DFT results

According to LDA, Ca1 Ni1 Si2 (No. 194) (+2% uniaxial strain along [0001]) has a density of states within about 0.2 eV of the Fermi energy of 0.316 states/eV per atom.
At the r2SCAN level, MnGa4 (Im-3m) (+2% biaxial strain in the (110) plane, other dimensions held) (remark: not the ground state) shows a net magnetization of 0.18 μB per atom.
According to WC, N6 Ta1 Ti1 Zr4 (No. 38) (remark: doubtful: it includes the strain energy of another functional's geometry) has a heat of formation of -1.98 eV per atom.
According to HSE06, Cd4ZnS5 (I-4m2) (-1.6% biaxial strain in the (001) plane) has a calculated direct gap E_g,dir of 2.240 eV and a median ħω of optical transitions of 7.029 eV.
According to r2SCAN, Ag5 O4 Sb1 Se1 (No. 129) has a volume of 17.3 Å³/atom.
At the TASK level, Fe5Si7 (I4mm) shows a density of states within about 0.4 eV of the Fermi energy of 0.527 states/eV per atom, a spin polarization near the Fermi level of -60.58 % and a largest atomic spin magnetic moment of 1.359 Bohr magnetons.
According to LDA, Ga1 Ir2 Zn1 (No. 225) has a heat of formation of -0.36 eV per atom.
At the HISS level, In1 V3 (No. 194) (remark: doubtful: the average over energy may be far from the value at the Fermi level itself, and can even change the other way) shows a density of states within about 0.2 eV of the Fermi energy of 0.683 states/eV per atom.
According to LDA, Mo1 Ti3 (No. 74) (remark: doubtful: the average over energy may be far from the value at the Fermi level itself, and can even change the other way) has a density of states within about 0.2 eV of the Fermi energy of 1.262 states/eV per atom.
At the r2SCAN level, CsNaHgBi (R3m) shows a density of states within about 0.2 eV of the Fermi energy of 0.970 states/eV per atom and a mean carrier speed at the Fermi energy of 2.152 10⁵ m/s.
At the PBEsol level, In1 Sb1 Se2 (No. 166) shows a calculated band gap of 0.00 eV.
At the MACE-MPA-0 (machine-learned potential) level, SrAg3 (Pmmn) shows a volume of 25.2 Å³/atom.
At the PBEsol level, Na2LiWO3Cl3 (R3) shows an effective mass of electrons of 2.68 m_0.
According to r2SCAN, FeRh4AuGa2 (P4/mmm) (-1.5% biaxial strain in the (001) plane) has a net magnetization of 0.56 μB per atom.
At the PBEsol+DMFT level, Hf1 Mn2 Ru2 Ti2 Zr1 (No. 115) shows a largest long-lived d-shell local moment in the paramagnetic state of 0.534 Bohr magnetons, a highest instantaneous on-site magnetic moment of the d electrons of 1.961 Bohr magnetons and a quasiparticle mass renormalisation of 1.408.
At the PBEsol level, Cd3 Mg1 S6 Zn2 (No. 156) shows an effective mass of electrons of 0.16 m_0.